Simulation summary

## hexagonal Fe<sub>3</sub>Sn(10-10) slab in P6<sub>3</sub>/mmc, No. 194, 9.3 Å thin film
GGA-PBEsol results
surface energy: 1.37 J/m2

## orthorhombic Zr<sub>2</sub>Al<sub>3</sub>(100) slab in Fdd2, No. 43, 11.9 Å thin film
PET-OMat-S (machine-learned potential) results
surface energy: 1.70 J/m2

## cubic Ca<sub>2</sub>RuH<sub>6</sub>(111) slab in Fm-3m, No. 225, 8.2 Å thin film
r²SCAN results
surface energy: 0.60 J/m2

## tetragonal RhSn<sub>4</sub>(100) slab in P4/nbm, No. 125, 12.6 Å thin film
r²SCAN results
surface energy: 0.91 J/m2

## orthorhombic NbRuP(001) slab in Pnma, No. 62, 10.7 Å thin film
HSE06 results
remark: doubtful: it includes the strain energy of another functional's geometry
surface energy: 2.97 J/m2

## tetragonal SrRu<sub>2</sub>SiP(100) slab in I4mm, No. 107, 8.2 Å thin film
optB86b-vdW results
remark: doubtful: it includes the strain energy of another functional's geometry
surface energy: 1.94 J/m2

## monoclinic Y<sub>2</sub>PdGe(010) slab in P2<sub>1</sub>/m, No. 11, 12.8 Å thin film
HSEsol results
remark: doubtful: it includes the strain energy of another functional's geometry
surface energy: 1.43 J/m2

## rhombohedral Ge<sub>2</sub>SeTe(11-20) slab in R3m, No. 160, 8.2 Å thin film
BLYP results
remark: doubtful: it includes the strain energy of another functional's geometry
surface energy: 0.00 J/m2